{"compound": "MoW3S8", "space_group": "P-6m2, hexagonal", "system": "at 6 GPa", "method": "GFN1-xTB (tight binding)", "hole eff. mass (directional harmonic avg.) [mₑ]": 0.536}
{"compound": "SrSnBr4", "space_group": "P4/nmm", "method": "r2SCAN+D3(BJ)", "hole eff. mass (directional harmonic avg.) [mₑ]": 1.010}
{"compound": "double perovskite TiCa2SiO6", "method": "GGA-PBE", "hole eff. mass (directional harmonic avg.) [mₑ]": 1.041}
{"compound": "ScNaRbCsF6", "space_group": "P4/nmm, tetragonal", "method": "GGA-PBEsol", "remark": "doubtful", "hole eff. mass (directional harmonic avg.) [mₑ]": 5.491}